r2SCAN+rVV10 predicts that In2GePo (space group I-42d) has a crystal density of 6.32 g/cc, a ΔE vs. competing phases of 23 meV atom⁻¹, an atomisation energy per atom of 3.07 eV/atom and a DOS(E_F) of 0.00 per eV per atom.
r²SCAN predicts that Ti3ON3 (space group I-43m) has a crystal density of 4.49 g/cc, a ΔE vs. competing phases of 58 meV atom⁻¹, an atomisation energy per atom of 6.54 eV/atom and a DOS(E_F) of 0.20 per eV per atom.
HSE predicts that Sr4VO6 (space group I4/mmm) has a crystal density of 5.11 g/cc and a ΔE vs. competing phases of 15 meV atom⁻¹.
r2SCAN+rVV10 predicts that Te4SO4 (space group P-1) (non-spin-polarized) has a crystal density of 5.12 g/cc and an atomisation energy per atom of 3.44 eV/atom.
r²SCAN gives In2Al (space group P4/mbm) a crystal density of 6.03 g/cc, an atomisation energy per atom of 2.71 eV/atom and a DOS(E_F) of 0.38 per eV per atom.
r²SCAN gives Ba2CrRuO6 (space group P-6m2) a crystal density of 6.51 g/cc, a ΔE vs. competing phases of 15 meV atom⁻¹ and an atomisation energy per atom of 5.49 eV/atom.
r2SCAN+U predicts that Zr2VO5 (space group Cc) has a crystal density of 5.16 g/cc and a ΔE vs. competing phases of 98 meV atom⁻¹.
r²SCAN predicts that ScTi2Mn (space group P4/nmm) has a crystal density of 4.36 g/cc, a ΔE vs. competing phases of 4 meV atom⁻¹, an atomisation energy per atom of 4.21 eV/atom and a DOS(E_F) of 0.43 per eV per atom.
r2SCAN+rVV10 gives Cu2Hg2SnSe5 (space group P21) a crystal density of 6.87 g/cc, a ΔE vs. competing phases of 22 meV atom⁻¹, an atomisation energy per atom of 2.96 eV/atom and a DOS(E_F) of 0.01 per eV per atom.
r²SCAN predicts that NiTi2V2N3 (space group P2_1/m) has a crystal density of 6.18 g/cc, a ΔE vs. competing phases of 40 meV atom⁻¹, an atomisation energy per atom of 6.07 eV/atom and a DOS(E_F) of 0.47 per eV per atom.
r²SCAN predicts that CuGe3 (space group R-3m) has a crystal density of 5.84 g/cc, a ΔE vs. competing phases of 39 meV atom⁻¹, an atomisation energy per atom of 3.84 eV/atom and a DOS(E_F) of 0.20 per eV per atom.
r²SCAN predicts that Hf2Sn4Nb2O13 (space group P1) has a crystal density of 6.54 g/cc, a ΔE vs. competing phases of 46 meV atom⁻¹ and an atomisation energy per atom of 6.15 eV/atom.